Calculated properties

DFT (PBEsol) predicts that B1 lanthanum monoantimonide (biaxially strained by -3% in the (001) plane, cell otherwise fixed) (remark: doubtful) has a room-temperature resistivity of 32 μΩ cm.

DFT (LDA) predicts that Ga₃Sr₃Si₂GeH₃ (R3) has a mixing enthalpy with respect to P3m1 SrGaGeH and P3m1 SrGaSiH of 0.101 meV atom⁻¹.

DFT (PBEsol) predicts that FeVSb (F4̄3m) has a G_Hill of 64.03 GPa, an aggregate Young's modulus Y (VRH) of 171.6 GPa, an elastic constant C11 of 311.1 GPa, an elastic constant C12 of 112.5 GPa, an elastic constant C44 of 47.38 GPa and a maximum phonon frequency at Γ (simulation cell) of 330.2 1/cm.

PBEsol+SOC gives AlBaGeH (P3m1) a calculated E_g (direct) of 1.139 eV.

DFT (PBEsol) gives Al₂GaNP₂ (P3m1) ((0001) biaxial strain, ε = -1.5%) a softest optical mode frequency at q = 0 (negative if unstable) of 78.49 1/cm.

optB88-vdW predicts that Hf₂CO (R3̄m) has a calculated band-gap energy of 0.0 eV.

DFT (r2SCAN) gives YKO₂ (R3̄m) a calculated band-gap energy of 4.6 eV.

DFT (PBEsol) predicts that PtHfSi (Pnma) has an enthalpy of formation of -1.2 eV/atom.

r2SCAN+rVV10 predicts that B₂NP (Cm) (+1.5% strain applied along the [010] axis) has a calculated band-gap energy of 0.0 eV.

DFT (r2SCAN) predicts that SnCs₂Br₂Cl₄ (I4/mmm) has an enthalpy of formation of -1.7 eV/atom.

PBE+SOC predicts that AgMo₃ (Pm3̄m) has a N(E) within ~0.2 eV of E_F of 0.615 states/eV per atom and a mean Fermi speed of 6.289 10⁵ m/s.

PW91 gives IrLaSi₃ (I4mm) ((001) biaxial strain, ε = +2%) a N(E) within ~0.2 eV of E_F of 0.347 states/eV per atom, a ΔE vs. the undeformed cell of 9.511 meV atom⁻¹ and an avg. in-plane stress (+ = tension) of 3.932 GPa.

DFT (PBEsol) predicts that W₂Ge₃ (I4/mmm) has a N(E) within ~0.2 eV of E_F of 0.511 states/eV per atom, a direction-averaged Drude plasma frequency of 4.773 eV, an unscreened plasma energy in the basal plane of 4.804 eV, an intraband plasma frequency ω_p (E ∥ c) of 4.711 eV, a directionally averaged resistivity–mean free path product of 13.45 10⁻¹⁶ Ω m² and a product of resistivity and electron mean free path in the ab plane of 12.09 10⁻¹⁶ Ω m².

MACE-MPA-0 (machine-learned potential) gives TiMoZrC (P63mc) an enthalpy of formation of -0.3 eV/atom.

DFT (PBEsol) gives SrBaNBr (P2/m) (remark: doubtful) a direction-averaged optical dielectric constant of 5.386 and a mean long-wavelength refractive index of 2.321.

As measured, CaS (Fm-3m) has a band gap of 4.43 eV (NaCl structure, 2 K, indirect, X-Gamma). HSE06@PBE predicts that rock-salt CaS (Fm-3m) has a calculated band-gap energy of 3.5 eV.